Calculated properties

crystal  space group  case  functional  remark  result
W on Ga's site with added H near the interface of amorphous HfO2 on amorphous InGaZnO4  -  6.1 Å into the amorphous InGaZnO4 from interface 1  HSE06 hybrid DFT  one site in one model; includes a wider rearrangement of the stack; an unsure charge correction; not checked against measurements  binding energy with respect to atomic H (positive = exothermic binding), q = +3 → +3 2.15 eV; dissociation energy for release of a free H atom, EF = E_VBM of a-InGaZnO₄ 5.56 eV; energy released on binding a free H atom, with the Fermi level at mid-gap of amorphous InGaZnO₄ 4.24 eV; detachment energy of hydrogen as a free atom when the Fermi level lies at the conduction band edge of amorphous InGaZnO₄ 2.93 eV
reaction Ni(CH2CHCH2)(Cp)* → Ni(CH2CHCH2)* + (Cp)* on Ni/Si-terminated NiSi(111) precovered with 2.6 N(CH3)2 per nm²  -  surface cell area 1.16 nm²  optB88-vdW//rev-vdW-DF2  the same calculation in rev-vdW-DF2 missed its lab check on clean surfaces' barriers; the barrier may be too high, as the path starts above the reactants' lowest state; the layer rearranges into a higher form than its reference, and a lower one may exist; any barrier to entering the layer is left out  transition-state energy relative to the gas-phase reactant -0.66 eV
ligand redistribution GaF₃(g) + SiCl(CH₃)₃(g) → GaClF₂(g) + SiF(CH₃)₃(g)  -  -  PW6B95-D3(BJ)//ωB97X-D3(BJ)  not checked against measurements  H(TS) − H(separated reactants) at 298 K on the singlet (S = 0) surface -33.8 kJ mol⁻¹
MoC  P-6m2  Rh migration by the vacancy mechanism, on Mo's site, paired with a vacancy of Mo  PBEsol on r2SCAN geometries  not checked against measurements  solute–vacancy binding energy (positive = attractive) 0.48 eV
Si₀.₅Ge₀.₅(100)-(2×1):Cl (one Cl per dimer atom)  -  etch step (*Ge)2SiCl2 + H(g) → (*Ge)SiHCl2 + *Ge• (H• breaking the Si-Ge back bond, from the Si side; once the site has reacted with 1 Cl2), reactant geometry around one Si of the site: r(Si-Cl) = 2.03, 2.09 Å, r(Si-Ge) = 2.37, 2.43 Å, the 2.43 Å bond dissociates, in-plane cell area 1.22 nm²  r2SCAN+rVV10  not checked against measurements; includes the strain of a crowded layer; one random arrangement of the alloy  pre-reaction adsorption energy (negative = favorable) -0.07 eV; E_rxn (product minus isolated reactants) -1.67 eV; reaction energy E_rxn of product formation at the best site located, referenced to infinitely separated reactants -2.35 eV
amorphous InGaZnO4 of low density (5.24 g/cm³)  -  In atom (bonded to 5 O; 3.77 Å from the defect) at an O vacancy holding two H (charge 0; as two H on metals; the missing O was bonded to 1 In, 1 Ga and 1 Zn; nearest metals Ga at 1.7 Å, Zn at 2.0 Å, In at 2.6 Å, Zn at 3.0 Å and In at 3.6 Å)  r2SCAN meta-GGA  not checked against measurements; a learned potential made the glass; includes a lasting rearrangement of the glass; with the core hole its sign may differ  initial-state In 1s core-level binding energy shift relative to the In average in the defect-free film 0.80 eV; initial-state In 1s core-level binding energy shift relative to the same atom in the defect-free structure 0.77 eV
Ru(CH₃CH(CH₂)CH₃)F₄* + H* → RuF₄* + CH₃CH(CH₃)CH₃* on the Al/Ru-terminated RuAl(110) surface  -  -  r2SCAN+rVV10//rev-vdW-DF2  this method puts whole depositions too far uphill; the energy of spin polarization is rev-vdW-DF2's; the slab's lower magnetic state isn't used  ΔE_rxn (species adsorbed separately) -0.19 eV
alpha-gallia  -  fluorine replacing oxygen (FO), in the q = +1 charge state  PBEsol (partly with r2SCAN force constants) + T-matrix  not checked against measurements; the defect's scattering is probably a little low; a charged defect's resonance can depend on the cell's size  minimum resonant phonon-scattering frequency, sharp or broad, from the phase shifts δ(ω) 6.4 THz
wurtzite-type AlN with lithium substituted on 8.33% and vanadium on 8.33% of the cation sites  -  no applied stress, one SQS realization with cell contents Al₄₀Li₄V₄N₄₈  HSE06 on r2SCAN+rVV10 geometries  this method missed its lab check; a structure wasn't relaxed in its final electronic state; a structure has almost no gap, so the k-mesh may be too coarse  theoretical band-gap energy (counting any defect levels) 0.6 eV
corundum (aluminium oxide)  -  complex formed by the copper interstitial and lanthanum replacing aluminum (Cuᵢ–La_Al), charge +1, atom: Cu with 6 O at 2.02 to 2.12 Å and 2 Al at 2.17 to 2.26 Å, part of the defect  PBEsol ΔSCF on r2SCAN geometries  such values missed their lab check, which had only other elements  ΔEB(Cu 2p) relative to Cu_Al (q = -2) 2.64 eV
B1 magnesium monoxide  -  cobalt replacing magnesium (CoMg), overall spin moment 0 μB when the defect charge is +1, 1 μB when it is 0, metastable arrangement when it is 0  HSE06 hybrid DFT  the spin is unsure; a lower electronic state was found; a real capture probably passes through an excited state; from an extrapolated curve; such barriers missed their lab check, and real ones can be far lower  ΔEb for electron capture, q = +1 (classical, from potential energy curves along the configuration coordinate) 0.84 eV
amorphous In-Zn-O with In:Zn = 1:2  -  In atom (neighbours O at 2.08, 2.09, 2.10, 2.14 and 2.28 Å; nearest metal Zn at 3.05 Å), pristine structure from quench run 6  HSE06 ΔSCF on r2SCAN geometries  not checked against measurements; a learned potential made the glass  In 3d core-level binding energy shift relative to the In average in the defect-free film 0.09 eV
bare rutile SnO2(110)  -  reaction Sn* + Hdmae(g) → Sn(dmae)* + H* (on O) (dmae = 2-dimethylaminoethoxide) at a top Sn atom (originally bonded to 5 O), 1.29 nm² cell  ωB97M-V//r2SCAN+rVV10  not checked against measurements; a state may be metastable; sensitive to the slab's thickness  reaction energy of ligand uptake -3.55 eV
interstitial O near the SiO₂ interfaces with the +c and −c polar faces of 4H-SiC (interface model 3)  -  Si-face (0001) 4H-SiC/a-SiO₂ interface 1, 1.0 Å on the SiO₂ side, bonded to 2 Si in the 0 state and to 2 Si in the -2 state  r2SCAN meta-GGA  one site in one model; one charge is only metastable; its rebonding leaves an atom further out short of a bond; the defect moves or rebonds away from this site; the same calculation in HSE06 missed its lab check  0/-1 trap level above the valence band edge of 4H-SiC 3.65 eV
4H-carborundum  -  selenium replacing carbon (SeC), 4H polytype, charge +2, on the C site with 4 Si at 1.89 Å, atom: C with 4 Si at 1.84 to 1.90 Å, 3.2 Å from the defect  r2SCAN meta-GGA  -  QTAIM atomic charge of C in the ground state -2.72 e; change in C Bader charge relative to the perfect crystal 0.01 e
the reaction SiCH3* → CH3* + Si* on Si-terminated NiSi2(111) precovered with 5.2 CH3 per nm²  -  1.15 nm² cell  RPBE//rev-vdW-DF2  not checked against measurements  ΔE_rxn (species adsorbed separately) 0.01 eV